Simulation summary

H/Si0.5Ge0.5(100)-(2×1) (two H per dimer, one on each atom), reaction Ge-H* + B2H6 → Ge-B2H5* + H2, 1.22 nm² cell by r2SCAN+rVV10 (remark: one random arrangement of the alloy; other bonds change too) -> length of the new B-Ge bond in the product 2.06 Å